First-principles data

| crystal | symmetry | functional | C44 [GPa] | polycrystalline Poisson's ratio ν (Hill average) | polycrystalline longitudinal sound velocity [km s⁻¹] | shear sound speed (polycrystalline) [km s⁻¹] | Debye temperature (elastic) [K] |
|---|---|---|---|---|---|---|---|
| PbCaS2 | R-3m, rhombohedral | MACE-MPA-0 (machine-learned potential) | 41.50 | 0.252 | 4.363 | 2.514 | 282.9 |
| Sr2Pb | Fm-3m, cubic | DFT (r2SCAN) | 13.85 | 0.229 | 3.128 | 1.854 | 173.6 |